{"compound": "BaCu₄As₂ (barium copper arsenide)", "space_group": "Cmmm, #65", "system": "under 15 GPa pressure", "method": "PBEsol", "density of electronic states g(E) within roughly 0.2 eV on either side of the Fermi level [states/eV per atom]": 0.336}
{"compound": "Zr₄TiNbN₆ (zirconium titanium niobium nitride)", "space_group": "P3m1, #156", "method": "MS2", "remark": "doubtful: it includes the strain energy of another functional's geometry", "E_form [eV atom⁻¹]": -1.72}
{"compound": "Ti₄N₃ (titanium nitride)", "space_group": "Cmmm, #65", "system": "under uniaxial strain of -1.5% in the [010] direction", "method": "PBEsol", "density of electronic states g(E) within roughly 0.2 eV on either side of the Fermi level [states/eV per atom]": 0.495, "strain energy per atom [meV atom⁻¹]": 2.679, "tension-positive uniaxial stress [GPa]": -5.468}
{"compound": "ordered Ir₂Ge₀.₅Si₀.₅", "space_group": "P4/mmm, #123", "system": "in the unit cell of Ni₄GeSi", "method": "HSE06", "remark": "without LO-TO splitting", "maximum zone-center phonon frequency (no LO-TO splitting) [1/cm]": 543}